| Compound | Symmetry | System | Method | Remark | Result |
|---|---|---|---|---|---|
| cubic double perovskite Ba₂CaMoO₆(110) surface | - | t_film = 9.0 Å | GGA-PBE | - | ionisation energy 5.16 eV |
| NiAs-type MgTe(10-10) surface | P6₃/mmc, hexagonal | t_film = 18.1 Å | GGA-PBE | doubtful: it includes the strain energy of another functional's geometry | surface formation energy 0.40 J m-2 |
| InAlPSb(11-20) surface | R3m, rhombohedral | t_film = 4.3 Å | PBE+D3(BJ) | - | electron affinity (EA) 3.62 eV |
| Ta₂Mo | Fmmm, orthorhombic | - | PET-MAD-S 1.6 (machine-learned potential) | - | ΔH_f -0.06 eV per atom |